Simulation summary

Be3 O18 Sc2 Si6 in P6/mcc by GGA-PBEsol (remark: with most of the surface rearranged) => average surface energy of the equilibrium crystal shape 1.54 J/m2, dominant facet family's share of the equilibrium crystal shape (ECS) area 42 %, flatness of the minimum-surface-energy crystal shape 1, elongation of the Wulff shape 1.08, energy of formation of a 5 nm nanocrystal -2.838 eV per atom
Zn3Sn3Sb6O16 in Pccm by r²SCAN => average surface energy of the equilibrium crystal shape 0.37 J/m2, dominant facet family's share of the equilibrium crystal shape (ECS) area 47 %, flatness of the minimum-surface-energy crystal shape 1.68, elongation of the Wulff shape 1.48, particle sphericity from the Wulff construction 0.80, energy of formation of a 5 nm nanocrystal -1.419 eV per atom
Sb1 Te2 in C2/m by r2SCAN+D4 => average surface energy of the equilibrium crystal shape 0.22 J/m2, dominant facet family's share of the equilibrium crystal shape (ECS) area 38 %, flatness of the minimum-surface-energy crystal shape 1.72, elongation of the Wulff shape 1.15, particle sphericity from the Wulff construction 0.86, energy of formation of a 5 nm nanocrystal 0.003 eV per atom
Zr16Co2As17 in P-3m1 by r²SCAN => average surface energy of the equilibrium crystal shape 0.61 J/m2, dominant facet family's share of the equilibrium crystal shape (ECS) area 68 %, flatness of the minimum-surface-energy crystal shape 3.82, elongation of the Wulff shape 1, particle sphericity from the Wulff construction 0.66, energy of formation of a 5 nm nanocrystal -1.044 eV per atom
Sr5Pt4Sb4Cl2 in R-3m by r2SCAN+rVV10 => average surface energy of the equilibrium crystal shape 0.36 J/m2, dominant facet family's share of the equilibrium crystal shape (ECS) area 73 %, flatness of the minimum-surface-energy crystal shape 4.86, elongation of the Wulff shape 1, particle sphericity from the Wulff construction 0.61, energy of formation of a 5 nm nanocrystal -1.278 eV per atom
Zn in P63/mmc, face: (0 0 1) by r2SCAN+rVV10 (remark: with most of the surface rearranged) => average surface energy of the equilibrium crystal shape 0.81 J/m2, dominant facet family's share of the equilibrium crystal shape (ECS) area 42 %, flatness of the minimum-surface-energy crystal shape 1.53, elongation of the Wulff shape 1, particle sphericity from the Wulff construction 0.89, energy of formation of a 5 nm nanocrystal 0.108 eV per atom [lab value: Zn (phase not stated): mean surface energy 0.83 J/m² (high temperature, printed temperature unit doubtful)]
ZrSiSe in P4/nmm by GGA-PBEsol => average surface energy of the equilibrium crystal shape 0.65 J/m2, dominant facet family's share of the equilibrium crystal shape (ECS) area 69 %, flatness of the minimum-surface-energy crystal shape 4.73, elongation of the Wulff shape 1, particle sphericity from the Wulff construction 0.64, energy of formation of a 5 nm nanocrystal -1.047 eV per atom
Al3 Ge1 K1 in P4/nmm by r2SCAN+rVV10 => average surface energy of the equilibrium crystal shape 0.31 J/m2, dominant facet family's share of the equilibrium crystal shape (ECS) area 60 %, flatness of the minimum-surface-energy crystal shape 3.38, elongation of the Wulff shape 1, particle sphericity from the Wulff construction 0.72, energy of formation of a 5 nm nanocrystal -0.014 eV per atom
O3 Ru1 Sr1 in Cmcm by r²SCAN => average surface energy of the equilibrium crystal shape 1.22 J/m2, dominant facet family's share of the equilibrium crystal shape (ECS) area 39 %, flatness of the minimum-surface-energy crystal shape 1.01, elongation of the Wulff shape 1.1, particle sphericity from the Wulff construction 0.93, energy of formation of a 5 nm nanocrystal -1.899 eV per atom
Cs2 Hg1 Se2 in Pbam by r2SCAN+rVV10 => average surface energy of the equilibrium crystal shape 0.24 J/m2, dominant facet family's share of the equilibrium crystal shape (ECS) area 40 %, flatness of the minimum-surface-energy crystal shape 1.01, elongation of the Wulff shape 1.12, particle sphericity from the Wulff construction 0.90, energy of formation of a 5 nm nanocrystal -0.966 eV per atom
Er1 Zn2 in Imma by r²SCAN => average surface energy of the equilibrium crystal shape 1.29 J/m2, dominant facet family's share of the equilibrium crystal shape (ECS) area 37 %, flatness of the minimum-surface-energy crystal shape 1.16, elongation of the Wulff shape 1.09, particle sphericity from the Wulff construction 0.94, energy of formation of a 5 nm nanocrystal -0.259 eV per atom
In1 N5 Sc5 in P4/mmm by r²SCAN => average surface energy of the equilibrium crystal shape 0.53 J/m2, dominant facet family's share of the equilibrium crystal shape (ECS) area 71 %, flatness of the minimum-surface-energy crystal shape 5.24, elongation of the Wulff shape 1, particle sphericity from the Wulff construction 0.59, energy of formation of a 5 nm nanocrystal -1.780 eV per atom